First-principles data

[LAK on r2SCAN geometries] non-crystalline In–Ga–Zn oxide with [In]:[Ga]:[Zn] = 10:1:1, O atom (bonded to 3 In and 1 Zn; to 2 In and 1 Zn without the defect; 3.29 Å from the defect) at an O vacancy holding one H (charge +1; as H on metal; the missing O was bonded to 3 In and 1 Zn; nearest metals In at 2.1 Å, In at 2.2 Å, Zn at 2.4 Å, In at 2.8 Å and In at 3.4 Å) (remark: such values missed their lab check; a learned potential made the glass): ¹⁷O quadrupole coupling constant (C_Q) = 2.85 MHz